DFT results

Compound  Symmetry  Method  Remark  Enthalpy of formation [eV atom⁻¹]
InYSi2O7  C2, No. 5  SevenNet-0+D3(BJ) (machine-learned potential)  -  -2.8
TiSc2N  Immm, No. 71  SG4  -  -1.0
KGeP  P63mc, No. 186  PBEsol+D3  -  -0.3
WB2  R-3m, No. 166  LDA  doubtful: it includes the strain energy of another functional's geometry  -0.4
ZnNiV2Ti2  I-4m2, No. 119  HSE06  -  0.0
Sr4PBiO  I4mm, No. 107  HSE06  -  -1.6
CdNaP  F-43m, No. 216  r2SCAN+D3(BJ)  -  -0.4
Al2PtNi2Ca  Cmmm, No. 65  r2SCAN  -  -0.7